F-43m AgI(110) on F-43m SiGe(110) / r²SCAN+rVV10 with HSE06 band edges / valence-band offset (AgI minus SiGe): -0.79 eV / conduction-band offset (AgI minus SiGe): 0.48 eV
SrZrO3/LaInxY1−xO3 (x = 0.25) heterostructure on a (001) LaIn0.25Y0.75O3 substrate / a dielectric-dependent hybrid + SOC / valence-band offset (SrZrO3 minus LaIn0.25Y0.75O3): -0.324 eV / computed band gap Eg of SrZrO3: 5.747 eV / computed band gap Eg of LaIn0.25Y0.75O3: 6.219 eV
largely disordered Al3Be on ZrO2, with 7 interfacial O atoms per nm² / r²SCAN (remark: a learned potential made the glass) / work function of the metal surface exposed by separating the interface: 4.294 eV
AlP (111)B with an AlAs (111)A overlayer, fit 3 / r²SCAN+rVV10 with dielectric-dependent hybrid r²SCAN band edges (remark: not checked against measurements) / valence-band offset (AlAs minus AlP): 0.67 eV / conduction-band offset (AlAs minus AlP): 0.36 eV
NbC (100) contact to ML BiOI / r²SCAN+rVV10 / work of adhesion W_adh for rigid separation: 0.459 J m⁻² / vertical distance between the monolayer and the surface: 3.331 Å / contact work function: 3.672 eV / sheet-induced vacuum level shift: 0.519 eV
Sc2C (0001) contact to MgNb2O6 (100) / r²SCAN+rVV10 with HSE06 band edges (remark: this method failed a lab check: a barrier's change between two metals on one substrate) / n-SBH: 0.81 eV / p-SBH: 4.38 eV
TiSi(111)/Si(001) interface with P substituted for Si, at a coverage of 1.12 × 10¹⁴ atoms cm⁻² / r²SCAN (remark: an idealized interface; this method failed its lab check) / dopant-induced shift of the electron Schottky barrier: -0.01 eV
interface between Si0.8Al0.2N1.27 and 4H-SiC / r²SCAN with hybrid band edges (remark: a learned potential made the glass) / hole injection barrier: 0.589 eV
Au(001) on TiSi-ended Ti5Si3(0001) (Mn5Si3 structure) / r²SCAN+rVV10 (remark: this method failed its lab check) / work of separation W_sep: 2.78 J m⁻² / work of adhesion Wad (at most 2γ_metal): 2.78 J m⁻² / angle of contact: 6 degrees
β-(AlxGa1−x)2O3 (x = 0.625)/β-AlGaO3 heterostructure on a (010) β-Al1.25Ga0.75O3 substrate / a dielectric-dependent hybrid + SOC / conduction-band offset (β-AlGaO3 minus β-Al1.25Ga0.75O3): -0.213 eV / computed band gap Eg of β-Al1.25Ga0.75O3: 6.737 eV / computed band gap Eg of β-AlGaO3: 6.453 eV
ZnSe1−xTex (x = 0.3125)/ZnxCd1−xSe (x = 0.9375) heterostructure on a (001) ZnSe0.6875Te0.3125 substrate / HSE06 + SOC / conduction-band offset (Zn0.9375Cd0.0625Se minus ZnSe0.6875Te0.3125): -0.162 eV / valence-band offset (ZnSe0.6875Te0.3125 minus Zn0.9375Cd0.0625Se): 0.393 eV / computed band gap Eg of ZnSe0.6875Te0.3125: 1.869 eV / computed band gap Eg of Zn0.9375Cd0.0625Se: 2.100 eV
Sc3Si5(11-20)/Si(001) interface with Se substituted for Si, at a coverage of 1.12 × 10¹⁴ atoms cm⁻² / r²SCAN (remark: an idealized interface; this method failed its lab check) / electron Schottky barrier height: 0.09 eV / ΦBp: 0.68 eV
Fm-3m Th(111) on R-3c LaAlO3(0001) / r²SCAN+rVV10 / shortest nearest-neighbor distance across the interface: 2.25 Å / interface dipole Δ: 1.12 eV
GaAs/In0.1875Ga0.8125As0.5625P0.4375 heterostructure on a (001) GaAs substrate / HSE06 + SOC / conduction-band offset (In0.1875Ga0.8125As0.5625P0.4375 minus GaAs): 0.060 eV / valence-band offset (GaAs minus In0.1875Ga0.8125As0.5625P0.4375): 0.158 eV / computed band gap Eg of GaAs: 1.304 eV / computed band gap Eg of In0.1875Ga0.8125As0.5625P0.4375: 1.522 eV
O-for-As or O-for-P substitution at the heterointerface of In0.5Al0.5As on (001)-oriented InP, at a coverage of 1.43 × 10¹⁴ atoms cm⁻² / HSE / ΔE (substituting for P in bulk InP, relative to the main interface site): 0.33 eV / relative energy E_rel at the arsenic site in the 1st atomic plane of In0.5Al0.5As (main interface site taken as zero): 0.00 eV / ΔE (substituting for As in bulk In0.5Al0.5As, relative to the main interface site): -0.50 eV
LiZn (110) contact to cubic CuI (110) / r²SCAN+rVV10 with HSE06 band edges (remark: this method failed a lab check: a barrier's change between two metals on one substrate) / n-SBH: 1.36 eV / p-SBH: 1.20 eV